1. HCOOH* → COOH* + H* on Mo(110) precovered with 2.7 CH2CHCH2/nm², slab cell with a surface area of 1.12 nm²: optB88-vdW//rev-vdW-DF2 (remark: the same calculation in rev-vdW-DF2 missed its lab check on clean surfaces' barriers; the barrier may be far too high, as the path may not begin at the reactant's lowest pose) activation energy from the adsorbed reactant 0.46 eV
2. the reaction Rh(cod)(Cp)* → Rh(cod)* + (Cp)* on Rh(211) precovered with 11.2 H per nm², 1.78 nm² cell, cod: 1,5-cyclooctadiene: RPBE//rev-vdW-DF2 (remark: an adsorbate's ring lies on the surface, and has nearly left its metal; the barrier may be too high, as the path starts above the reactants' lowest state; the reactant is unbound in this method, so this means little) activation energy from the adsorbed reactant 1.31 eV
3. conversion of adsorbed Ru(acac)3 into adsorbed Ru(CH3C(O)CHC(CH2)O)(acac)2 plus adsorbed H on Ru(0001) covered beforehand with 5.7 NH per nm², 1.59 nm² cell, acac: acetylacetonate: optB88-vdW//rev-vdW-DF2 (remark: the same calculation in rev-vdW-DF2 missed its lab check on clean surfaces' barriers) activation energy from the adsorbed reactant 0.26 eV
4. AlI3* → AlI2* + I* on NiAl(110) (Al/Ni-terminated) with 1.2 nm⁻² of preadsorbed 1,4-diisopropyl-1,4-diazabutadiene, 1.64 nm² cell, iPr-dad: 1,4-diisopropyl-1,4-diazabutadiene: optB88-vdW//rev-vdW-DF2 (remark: the same calculation in rev-vdW-DF2 missed its lab check on clean surfaces' barriers; an adsorbed state may be short-lived; an earlier saddle may be higher) activation energy from the adsorbed reactant 0.14 eV
5. O-transfer step from adsorbed CH2CH(CH2)O to the Ir(100) surface, CH2CH(CH2)O* → CH2CHCH2* + O*: RPBE//rev-vdW-DF2 activation energy from the adsorbed reactant 0.59 eV
6. splitting of surface-bound CH3CN into surface-bound CH2CN and one hydrogen adatom on the nickel/silicon-terminated (010) face of NiSi (b the shortest axis, c the longest): rev-vdW-DF2 (remark: this method missed its lab check) activation energy from the adsorbed reactant 1.15 eV, transition-state level on the energy profile, with the gas-phase reactant as zero -0.58 eV
7. reaction Al(CH3)* → Al* + CH3* on Al/Cu-terminated θ-CuAl2(101): RPBE//rev-vdW-DF2 activation energy from the adsorbed reactant 0.94 eV